DFT results

Calculations on CaNiCuP2 (space group I-4m2) with r²SCAN yield a shear modulus of 74.0 GPa, a Young's modulus of 183 GPa, a Poisson ratio of 0.24, a density of 5.09 g/cm³, a hydrostatic bulk modulus of 116 GPa and a universal anisotropy index of 0.35.

With r2SCAN shifted to the HSE06 gap, we obtain for YbAlPO (space group Pmc21, No. 26) a refractive index at 589 nm (along a) of 3.16, a refractive index at 589 nm (along b) of 2.75 and a refractive index at 589 nm (along c) of 2.86.

Calculations on Y3Au2Al9 (space group Immm, No. 71) with r²SCAN yield a states at the Fermi level per eV per atom of its element (Y 4d) of 0.49, a states at the Fermi level per eV per atom of its element (Au 5d) of 0.061 and a states at the Fermi level per eV per atom of its element (Al 3p) of 0.13.

Calculations on Dy(SO4)F (space group Pnma) with HSE (remark: 4f levels left out) yield a calculated least direct gap of 8.23 eV.

Calculations on ScZr2Rh5 (space group Pbam, No. 55) with r²SCAN yield a wavelength (dip in reflectance) of 460 nm and a reflectance (dip in reflectance) of 50 %.

Calculations on Ca3Y2NpN6 (space group C2/m, No. 12) with r2SCAN shifted to the HSE06 gap yield a refractive index at 589 nm (perpendicular to the ab plane) of 2.64, a refractive index at 589 nm (along b) of 2.78 and a refractive index at 589 nm (along a) of 2.78.

With r2SCAN+SOC, we obtain for Ac(SO4)F (space group C2/m, No. 12) a valence spin splitting of 0.00 meV, a valence spin splitting coefficient α of 0.00 eV Å, a conduction spin splitting of 0.00 meV and a conduction spin splitting coefficient α of 0.00 eV Å.

Calculations on SrPd4Sn2 (space group I4/mcm, No. 140) with r²SCAN yield a resistivity times mean free path along worst axis of 21.3 ×10⁻¹⁶ Ω m².

With r²SCAN, we obtain for La2Rh3PtSn4 (space group P-4m2, No. 115) a reflectance (450 nm) of 40 %, a reflectance (550 nm) of 48 %, a reflectance (633 nm) of 46 % and a reflectance (650 nm) of 46 %.

With r²SCAN, we obtain for CaY4Pd15 (space group P4/mmm, No. 123) a plasma frequency of 4.15 eV, a rms Fermi velocity of 4.81 ×10⁵ m/s, a resistivity times mean free path of 16.6 ×10⁻¹⁶ Ω m², a lowest plasma frequency of 3.88 eV, a highest plasma frequency of 4.28 eV and a resistivity times mean free path along best axis of 15.2 ×10⁻¹⁶ Ω m².

With r2SCAN+rVV10 shifted to the HSE06 gap, we obtain for RbMgInAs2 (space group C2/m, No. 12) a calculated onset above band gap of 0.06 eV, an onset of direct absorption at 10 per μm of 2.60 eV, a direct absorption at 589 nm of 7.8 per μm and an efficiency of an ideal solar cell 0.5 μm thick by direct absorption of 30.9 %.

With r²SCAN, we obtain for Hf2Ta4Al3C3 (space group C2/c, No. 15) a nearest neighbours (Ta–C) of 2.16 Å, a nearest neighbours (Hf–C) of 2.27 Å and a nearest neighbours (Ta–Al) of 2.85 Å.

Calculations on Zr3AlN (space group Cmcm, No. 63) with r²SCAN yield a unscreened plasma energy of free electrons of 3.73 eV, a least unscreened plasma energy over polarisations of 1.83 eV, a lowest plasmon of 16.59 eV, a sunlight absorbed by an opaque piece of 48 %, a daylight through a 10 nm film of 26 % and a width of hyperbolic range of 0.00 eV.

With r²SCAN, we obtain for Y4Ag2AuGa (space group R-3m) an interband ε2 (0.5 eV) of 62, an interband ε2 (0.75 eV) of 34, an interband ε2 (1 eV) of 20, an interband ε2 (1.25 eV) of 14, an interband ε2 (1.5 eV) of 12 and an interband ε2 (2 eV) of 11.

With r²SCAN, we obtain for BaGe(SO4)2 (space group R-3m, No. 166) a bulk modulus of 62 GPa.

With r2SCAN+rVV10 shifted to the HSE06 gap, we obtain for SnN2I2 (space group C2/m, No. 12) a refractive index at 589 nm (along c) of 2.37, a refractive index at 589 nm (along b) of 2.52 and a refractive index at 589 nm (along a) of 2.55.